{"formula": "SrFeSbO5", "sg": "C2/c, no. 15", "xc": "r2SCAN+U and HSE06", "total (electronic + ionic) dielectric constant": 11.3}
{"formula": "orthorhombic Ba2P2O7", "xc": "r²SCAN", "total (electronic + ionic) dielectric constant": 7.7, "expt.": "Ba2P2O7 (δ): static permittivity = 7 (ceramic, at microwave frequency)"}
{"formula": "barium copper scandium selenide BaCuScSe3", "sg": "Cmcm, no. 63", "xc": "r²SCAN", "total (electronic + ionic) dielectric constant": 18.7}
{"formula": "BaCr(AsO4)2", "sg": "C2/m, no. 12", "xc": "r2SCAN+U and HSE06", "total (electronic + ionic) dielectric constant": 13.4}
{"formula": "magnesium vanadium oxide MgV5O12", "sg": "P1, no. 1", "xc": "r2SCAN+U and HSE06", "total (electronic + ionic) dielectric constant": 10.1}
{"formula": "TlH2PO3", "sg": "Pna2_1, no. 33", "xc": "r²SCAN", "total (electronic + ionic) dielectric constant": 8.2}
{"formula": "Ba3Ge2B6O16", "sg": "P-1, no. 2", "xc": "r²SCAN", "total (electronic + ionic) dielectric constant": 9.0}
{"formula": "usovite-type Ba2CaCuFe2F14", "xc": "r2SCAN+U and HSE06", "total (electronic + ionic) dielectric constant": 9.6}